First-principles data

Formula; Case; Method; Remark; Log10 of the forward rate constant in s⁻¹ (200 °C); Log10 of the forward rate constant in s⁻¹ (300 °C); Log10 of the forward rate constant in s⁻¹ (400 °C); Log10 of the backward rate constant in s⁻¹ (300 °C, per site at unit coverages); Log10 of the reaction probability per collision from the gas (300 °C)
reaction Ru(CH2CHCHCH2)(PhEt)* → Ru(cyclo[C(CHCH3)CHCHCHCHCH])(CH2CHCHCH2)* + H* on Ru(0001); PhEt: ethylbenzene; harmonic transition-state theory on rev-vdW-DF2; this method missed its lab check on barriers; 9.2; 9.9; 10.4; -1.9; 0.0
decomposition of adsorbed Mo(CO)6 to adsorbed Mo(CO)5 and adsorbed CO on the Mo(321) surface; -; harmonic transition-state theory on RPBE//rev-vdW-DF2; no saddle, as the path falls straight to the products; 10.6; 11.1; 11.4; 2.9; 0.0